Computed values

Q: What does GGA-PBEsol give for Rh3IrAl4 in P4/mmm?
A: The formation energy per atom is -1.05 eV per atom.